Q: What does MACE-MPA-0 (machine-learned potential) give for Y4Ni3Pt (P4/mmm)?
A: The C44 is 25.31 GPa, the VRH Poisson's ratio is 0.346, the longitudinal wave speed c_L in a polycrystal is 4.127 km/s, the transverse acoustic velocity v_T in polycrystalline form is 2.004 km/s and the Debye temperature (elastic) is 246.5 K.

Q: What does PET-OMat-S (machine-learned potential) give for FeCo2Ni (P4/mmm) (on the lattice of WCo2Ni)?
A: The C44 is 111.1 GPa, the VRH Poisson's ratio is 0.326, the longitudinal wave speed c_L in a polycrystal is 5.332 km/s, the transverse acoustic velocity v_T in polycrystalline form is 2.707 km/s and the Debye temperature (elastic) is 397.9 K.